DFT results

r2SCAN+rVV10 run on initially bare amorphous HfO₂ surface after substitution of 2 Cl for each of 2.5 O atoms per nm², surface area of 1.20 nm² per cell (remark: a rebuilt layer, which a real surface needn't reach; one patch of a glass that a learned potential made) finished: E_HOMO of the slab's top half (vs. vacuum level) = -7.75 eV, lowest empty level of the top half of the slab, measured from vacuum = -3.44 eV
r2SCAN+rVV10 run on AlN(10-10), with one NH2 on each top Al and one H on each top N, after adsorbing 4.3 HF per nm², surface area of 0.93 nm² per cell finished: E_HOMO of the slab's top half (vs. vacuum level) = -5.17 eV, lowest empty level of the top half of the slab, measured from vacuum = -0.82 eV
r2SCAN+rVV10 run on a rearranged form of bare β-Ga2O3(010), after replacing 7.3 O per nm² by S, 1.37 nm² cell (remark: a rebuilt layer, which a real surface needn't reach) finished: E_HOMO of the slab's top half (vs. vacuum level) = -6.40 eV, lowest empty level of the top half of the slab, measured from vacuum = -3.71 eV
r2SCAN+rVV10 run on bare α-quartz SiO2(0001), closed by siloxane bridges, surface area of 1.44 nm² per cell finished: E_HOMO of the slab's top half (vs. vacuum level) = -8.84 eV, lowest empty level of the top half of the slab, measured from vacuum = -1.56 eV